Computed values

Formula  Symmetry  System  Functional  Work function [eV]
Li4MgHg2Ge(11-20)  R3m, no. 160  d_slab = 9.1 Å  r2SCAN+SOC  3.60
VO2 (vanadium dioxide)  -  (100)-oriented film, ~11 Å thick, outermost O replaced by Se  RPBE  5.08